beta-Si3N4, Au substituting for Si, ground-state configuration in each charge state by DFT (r2SCAN) (remark: the spin is unsure; not checked against measurements) → trap level Et − Ev (−1/−2) 1.92 eV, pressure derivative of the (-1/-2) level position above the valence-band maximum 22 meV/GPa, ∂(E_CBM − ε(-1/-2))/∂P -8 meV/GPa
zinc-blende InP in F-43m, Co on In's site by hybrid DFT (HSE06) (remark: may be too deep; less sure for a partly filled d or f shell; this method missed its lab check) → acceptor ionization energy (0/−1) 0.15 eV, trap depth Ec − Et (0/−1) 1.26 eV; vs experimental value: InP (F-43m): defect level above the valence band = 0.3 eV (for Co, deep acceptor, approximate), defect level above the valence band = 0.24 eV (for Co, single acceptor (0/-))
quartz (SiO2) in P3_221, Sn substituting for Si complexed with Mg substituting for Si, overall spin moment 2 μB when the defect charge is +2, 1 μB when it is +1, metastable arrangement when it is +1 by DD-r2SCAN (remark: it has rearranged away from the named sites; the same atoms are lower as another defect) → trap level Et − Ev (+2/+1) 2.17 eV, trap depth Ec − Et (+2/+1) 8.41 eV
GeAsSe in Pnna, O in an interstitial position by r2SCAN+rVV10 with HSE06 band edges (remark: a lower state may be missing) → trap level Et − Ev (0/−2) 1.92 eV, trap depth Ec − Et (0/−2) 0.35 eV
rutile TiO2, Se substituting for O by hybrid DFT (HSE06) (remark: an unsure finite-size correction; the host's gap is unsure) → trap level Et − Ev (+6/+4) 2.28 eV, trap depth Ec − Et (+6/+4) 1.13 eV
B-Ta2O5, Cr substituting for Ta by hybrid DFT (HSE06) (remark: less sure for a partly filled d or f shell; the host's gap is unsure; this method missed its lab check) → trap level Et − Ev (+1/0) 1.05 eV, donor ionization energy (+1/0) 3.71 eV, acceptor ionization energy (0/−1) 1.61 eV, trap depth Ec − Et (0/−1) 3.15 eV, trap level Et − Ev (−1/−2) 1.92 eV, trap depth Ec − Et (−1/−2) 2.84 eV
o-HfO2 in Pca2_1, Si substituting for Hf by hybrid DFT (HSE06) (remark: a charge may not be stable; the host's gap may be too narrow) → acceptor ionization energy (0/−1) 4.96 eV, trap depth Ec − Et (0/−1) 1.11 eV, trap level Et − Ev (−1/−2) 5.07 eV, trap depth Ec − Et (−1/−2) 1.00 eV
diamond-cubic Ge in Fd-3m, substitutional Rh by r2SCAN with HSE06 band edges (remark: an unsure finite-size correction; spin-orbit coupling matters here, and is left out; less sure for a partly filled d or f shell; a charge may not be stable; this method missed its lab check) → trap level Et − Ev (+1/0) 0.10 eV, donor ionization energy (+1/0) 0.66 eV
3C-GaP, Ga self-interstitial, ground-state configuration in each charge state by DD-r2SCAN (remark: not checked against measurements) → trap level Et − Ev (+2/+1) 0.59 eV, pressure derivative of the (+2/+1) level position above the valence-band maximum -18 meV/GPa, ∂(E_CBM − ε(+2/+1))/∂P 1 meV/GPa
Fe on Mo's site in free-standing monolayer 2H-MoSe2 by rev-vdW-DF2 (remark: its spin or shape changed in this method; such values missed their lab check) → trap level Et − Ev (+2/+1) -0.48 eV, trap depth Ec − Et (+2/+1) 1.97 eV, Fermi-level position of the +2/+1 charge-state transition, with the vacuum level as zero -6.01 eV, trap level Et − Ev (+1/0) 0.34 eV, donor ionization energy (+1/0) 1.16 eV, Fermi-level position of the +1/0 charge-state transition, with the vacuum level as zero -5.20 eV
cubic Dy2O3, B substituting for O by G₀W₀@r2SCAN + r2SCAN relaxation energies (remark: an unsure finite-size correction; a charge may not be stable; the host's gap may be too narrow; the carriers probably lie mostly on the host's atoms; not converged with the cell's size; not checked against measurements; 4f levels left out) → trap level Et − Ev (+5/+4) 2.71 eV, trap level Et − Ev (+4/+3) 2.69 eV
YAl3N4 in Cm, Mg in an interstitial position, chemically ordered alloy by DD-RSH-CAM (remark: a lower state may be missing; this method missed its lab check) → trap level Et − Ev (+2/0) 3.52 eV, trap depth Ec − Et (+2/0) 0.75 eV
2H-MoS2 in P6_3/mmc, Rh substituting for Mo by G₀W₀@r2SCAN + r2SCAN+rVV10 relaxation energies (remark: less sure for a partly filled d or f shell; not converged with the cell's size; not checked against measurements) → trap level Et − Ev (+1/0) 0.25 eV, acceptor ionization energy (0/−1) 0.75 eV
iron interstitial embedded in the layer of an unsupported 2H-MoTe2 monolayer by dielectric-dependent range-separated hybrid r2SCAN (remark: the defect holds the carrier little better than the perfect sheet does; such values missed their lab check) → trap level Et − Ev (−1/−2) 2.34 eV, trap depth Ec − Et (−1/−2) -0.44 eV, Fermi-level position of the -1/-2 charge-state transition, with the vacuum level as zero -3.06 eV
diamond cubic Si, Mn in an interstitial position, N↑ − N↓ equivalent to 4 μB at q = +1 and 3 μB at q = 0 by HISS (remark: this method missed its lab check) → trap level Et − Ev (+1/0) 1.35 eV, donor ionization energy (+1/0) 0.07 eV; vs experimental value: Si (Fd-3m): defect level above the valence band = 0.75 eV (for Mn, donor (0/+), interstitial), defect level below the conduction band = 0.42 eV (for Mn, donor, 0/+, interstitial)
ferroelectric LiTaO3, Ru substituting for Ta by hybrid DFT (HSE06) (remark: less sure for a partly filled d or f shell; the host's gap is unsure) → trap level Et − Ev (−2/−3) 4.27 eV, trap depth Ec − Et (−2/−3) 1.22 eV
zinc-blende SiC, Mn substituting for Si by r2SCAN with HSE06 band edges (remark: less sure for a partly filled d or f shell; this method missed its lab check) → trap level Et − Ev (+1/0) 1.54 eV, donor ionization energy (+1/0) 0.68 eV, acceptor ionization energy (0/−1) 2.00 eV, trap depth Ec − Et (0/−1) 0.22 eV
tetragonal ZrO2, Zn in an interstitial position by r2SCAN with HSE06 band edges (remark: a lower state may be missing; the host's gap may be too narrow) → trap level Et − Ev (+2/0) 4.93 eV, trap depth Ec − Et (+2/0) 0.78 eV
hexagonal GaN, Ir substituting for Ga, N↑ − N↓ equivalent to 2 μB at q = 0 and 3 μB at q = -1 by DFT (r2SCAN) (remark: this method missed its lab check) → acceptor ionization energy (0/−1) 2.10 eV, trap depth Ec − Et (0/−1) 0.27 eV
vacancy of W beside O on Se's site in free-standing monolayer 2H-WSe2 by rev-vdW-DF2 (remark: such values missed their lab check) → trap level Et − Ev (+1/0) -0.06 eV, donor ionization energy (+1/0) 1.66 eV, Fermi-level position of the +1/0 charge-state transition, with the vacuum level as zero -5.37 eV, acceptor ionization energy (0/−1) 0.79 eV, trap depth Ec − Et (0/−1) 0.81 eV, Fermi-level position of the 0/-1 charge-state transition, with the vacuum level as zero -4.53 eV
As-for-Se substitution in a freestanding 1T-phase ZrSe2 monolayer by r2SCAN+rVV10 + spin-orbit coupling (remark: depends on the cell's size; one charge is never the lowest in HSE06 (negative U); such values missed their lab check) → trap level Et − Ev (+1/0) -0.39 eV, donor ionization energy (+1/0) 1.08 eV, Fermi-level position of the +1/0 charge-state transition, with the vacuum level as zero -6.22 eV
tetragonal perovskite PbTiO3, Ru in an interstitial position by r2SCAN with HSE06 band edges (remark: a lower state may be missing; less sure for a partly filled d or f shell; an unsure finite-size correction; a charge may not be stable; the host's gap is unsure) → trap level Et − Ev (+4/+3) 0.71 eV, trap depth Ec − Et (+4/+3) 2.35 eV
alpha-GeTe in R3m, Er on Ge's site by r2SCAN+rVV10 with HSE06 band edges + a hydrogenic model with r2SCAN's band mass (remark: spin-orbit coupling matters here, and is left out; this method missed its lab check; 4f levels left out) → trap level Et − Ev (+1/0) 0.72 eV, donor ionization energy (+1/0) 0.00 eV
corundum (Al2O3), As in an interstitial position by DD-RSH-CAM (remark: a lower state may be missing; the guest may have taken a host atom's site; the host's gap may be too wide; this method missed its lab check) → trap level Et − Ev (−1/−3) 7.17 eV, trap depth Ec − Et (−1/−3) 2.81 eV